First-principles data

[r²SCAN+rVV10] NH₂-functionalized reconstructed α-cristobalite SiO₂(101) after replacing 0.6 NH₂ per square nanometre with F, 1.63 nm² surface cell (remark: the surface is metastable, as it has a lower form): energy of the highest occupied electronic state in the slab's upper half, with the vacuum level at zero = -5.82 eV, E_CBM − E_vac for the slab's top half = -0.57 eV
[HSE06//r²SCAN+rVV10] Si(111)-(2×2) with adatoms and rest atoms and 7.8 HF nm⁻² adsorbed on the initially clean surface, 1.53 nm² surface cell (remark: a rebuilt layer, which a real surface needn't reach; r2SCAN+rVV10 missed its lab check on level shifts): energy of the highest occupied electronic state in the slab's upper half, with the vacuum level at zero = -6.47 eV, E_CBM − E_vac for the slab's top half = -4.69 eV
[r²SCAN+rVV10] O adsorbed at 14.4 per nm² on H-terminated Ge(111) (one H on each top Ge), 1.25 nm² surface cell (remark: a rebuilt layer, which a real surface needn't reach; this method missed its lab check on level shifts): energy of the highest occupied electronic state in the slab's upper half, with the vacuum level at zero = -6.16 eV, E_CBM − E_vac for the slab's top half = -4.52 eV
[r²SCAN+rVV10] initially bare 4H-SiC(112̄0) slab + 3.7 Cl nm⁻², 1.07 nm² surface cell (remark: this method missed its lab check on level shifts): energy of the highest occupied electronic state in the slab's upper half, with the vacuum level at zero = -6.18 eV, E_CBM − E_vac for the slab's top half = -5.24 eV
[HSE06//r²SCAN+rVV10] initially adsorbate-free monoclinic ZrO₂(001) (restructured, HF uptake of 8.4 molecules nm⁻²), 1.07 nm² surface cell (remark: a rebuilt layer, which a real surface needn't reach): energy of the highest occupied electronic state in the slab's upper half, with the vacuum level at zero = -8.70 eV, E_CBM − E_vac for the slab's top half = -2.98 eV
[HSE06//r²SCAN+rVV10] initially bare rutile GeO2(110), after replacing 3.7 O per nm² by S, 1.07 nm² surface cell (remark: a rebuilt layer, which a real surface needn't reach; sensitive to the slab's thickness): energy of the highest occupied electronic state in the slab's upper half, with the vacuum level at zero = -7.61 eV, E_CBM − E_vac for the slab's top half = -4.83 eV